Calculated properties

Task: estimate the ωB97M-V//r²SCAN+rVV10 result for H2 adsorbed on a full inhibitor layer of acetylacetone (enol) (bound by Hacac + OH* → C5H7O2* + H2O; 3.3 per nm²) on a-HfO2 slab with 6.7 surface OH per nm² (1.19 nm² supercell) (remark: r2SCAN+rVV10 missed its lab check on layers' densities and losses; one patch of a glass that a learned potential made).
Answer: energy of molecular adsorption, with negative values meaning bound -0.19 eV

Task: estimate the rev-vdW-DF2//r²SCAN+rVV10 result for MoO2Cl2 adsorbed on a full inhibitor layer of aniline (bound by aniline + OH* → C6H6N* + H2O; 3.4 per nm²) on a-SiO2 slab with 4.1 surface OH per nm² (1.45 nm² supercell) (remark: not checked against measurements; one patch of a glass that a learned potential made; the slab has a lower form).
Answer: energy of molecular adsorption, with negative values meaning bound -0.50 eV

Q: What does HSE06-D3(BJ)//r²SCAN+rVV10 give for tetrakis(dimethylamido)hafnium adsorbed on a full inhibitor layer of acetylacetone (enol) (bound by Hacac + NH2* → C5H7O2* + NH3; 3.4 per nm²), less one molecule per cell, on a-Si3N4 with 4.3 NH2/nm² and 4.3 NH/nm² (1.16 nm² supercell) (remark: not checked against measurements; one patch of a glass that a learned potential made; the slab has a lower form)?
A: The energy of molecular adsorption, with negative values meaning bound is -0.93 eV.

Q: What does r²SCAN+rVV10 give for HfCl4 adsorbed on a full inhibitor layer of 1,3-dimethylimidazol-2-ylidene (bound by IMe → C5H7N2* + ½ H2; 3.4 per nm²) on W(110) (clean surface) (1.48 nm² supercell) (remark: not checked against measurements)?
A: The energy of molecular adsorption, with negative values meaning bound is -0.83 eV.